- monoclinic CaNi3(P2O7)2 [P21/c, No. 14]: r²SCAN+U enthalpy of formation -2.36 eV atom⁻¹
- monoclinic sodium zirconium titanium fluoride NaZr2TiF11 [C2/m, No. 12]: r²SCAN+U enthalpy of formation -3.80 eV atom⁻¹
- Tl2TeCl6 [Fm-3m]: r²SCAN+rVV10 enthalpy of formation -1.03 eV atom⁻¹
- rhombohedral Na3Sc2(BO3)3 [R-3c, No. 167]: r²SCAN enthalpy of formation -2.85 eV atom⁻¹